When a vacancy of Y in cubic Y2O3 [Ia-3] (charge +1, spin 1, on the Y site with 6 O at a mean 2.28 Å, about C1 symmetry, nucleus: Y with 6 O at 2.17 to 2.40 Å, 2.4 Å from the atom with the most spin) is calculated with HSE06 (remark: the state is in doubt; the isotropic part lacks core polarization), the principal ⁸⁹Y hyperfine value (smallest in size) is 1.24 MHz, the principal ⁸⁹Y hyperfine value (middle in size) is 2.05 MHz and the principal ⁸⁹Y hyperfine value (largest in size) is 2.20 MHz. When an Y-for-Al substitution in sapphire (Al2O3) (charge +1, spin 1/2, about C1 symmetry, nucleus: Y with 8 O at 2.06 to 3.07 Å, part of the defect, 4.19 Å from the atom with the most spin) is calculated with HSE06 (remark: the isotropic part lacks core polarization), the principal ⁸⁹Y hyperfine value (smallest in size) is -5.27 MHz, the principal ⁸⁹Y hyperfine value (middle in size) is -5.31 MHz and the principal ⁸⁹Y hyperfine value (largest in size) is -14.3 MHz.